| Crystal | Space group | Method | min. optical phonon freq. at Γ (imag. as negative) [cm^-1] | Average electronic part of the relative permittivity | Static refractive index n(0) averaged over directions |
|---|---|---|---|---|---|
| cesium rubidium gold antimonide (Cs3RbAu2Sb2) | Pm, no. 6 | r²SCAN | 22.53 | 6.405 | 2.531 |